Computed values

bare InP(110), adsorbed product of the step MoO2Cl2 → MoO2Cl* + Cl*, coverage 0.68 per nm² / r2SCAN on r2SCAN+rVV10 geometries (remark: the product may have lower forms) / vacuum level with the adsorbate relative to that of the adsorbate-free surface: 0.27 eV
amorphous SiO2 film surface with an areal OH density of 4.1/nm², reaction [C2H3O2]* + Ru(acac)2(CO)2 → [C2H3O2]Ru(acac)2(CO)* + CO (Ru(acac)2(CO)2 = bis(acetylacetonato)dicarbonylruthenium) at a full inhibitor layer of acetic acid (bound by AcOH + OH* → C2H3O2* + H2O; 3.4 per nm²), less one molecule per cell,, 1.45 nm² cell / optB88-vdW//r2SCAN+rVV10 (remark: not checked against measurements; one patch of a glass that a learned potential made; the separated products may be too high; the slab has a lower form) / overall reaction energy, separated reactants to separated products: 0.26 eV
Si-precovered Ru(0001) slab (15.7 Si atoms/nm²) with adsorbed Ru(acac)3, 1.59 nm² cell, acac: acetylacetonate / rev-vdW-DF2 (remark: the search may have missed a lower arrangement of the layer) / d_max(C-C) within the adsorbate: 1.50 Å / r_max(Ru–O), adsorbate-internal bonds: 2.01 Å / r_max(C–O), adsorbate-internal bonds: 1.29 Å
Al3Ta (tantalum trialuminide) in No. 139, Al randomly substituted for Ta, D022 structure, 6.2 per 100 lattice sites, or 25% of the Ta sites, atoms at rest, averaged over directions / PBEsol + Kubo-Greenwood (remark: not checked against measurements; the host has few or slow carriers, so it may be off severalfold; spin-orbit coupling, which is left out, would probably raise it) / ρ_0: 178 μΩ·cm / specific residual resistivity of the defects ρ_0/c: 28 μΩ cm per % of sites